| formula | space group | system | functional | remark | isotropic hyperfine parameter a for ²⁷Al [MHz] | axial part b of the aluminum-27 hyperfine interaction (A∥ = A_iso + 2b) [MHz] |
|---|---|---|---|---|---|---|
| wurtzite aluminum nitride | - | Ca-Hf pair (Ca(Al)–Hf(Al)), charge -1, spin 1/2, about C1 symmetry, nucleus: Al with 4 N at 1.87 to 1.90 Å, 5.33 Å from the atom with the most spin | PBEsol on HSE06 geometries | the isotropic part lacks core polarization | 37.6 | 1.03 |
| θ-aluminium oxide | C2/m, no. 12 | F-N pair (F(O)–N(O)), charge +1, spin 1/2, on the O site with 3 Al at a mean 1.83 Å and the O site with 3 Al at a mean 1.79 Å, about C1 symmetry, nucleus: Al with 3 O at 1.75 to 1.79 Å and 1 N at 1.83 Å, 1.83 Å from the atom with the most spin | HSE06 | the isotropic part lacks core polarization | -32.9 | -0.81 |